Σ31 (7-32)[11-2] symmetric tilt grain boundary in fcc Cu
functional: r²SCAN
remark: a lower structure may exist; may depend on the cell's size
largest interstitial void radius, measured to the nearest nucleus: 1.95 Å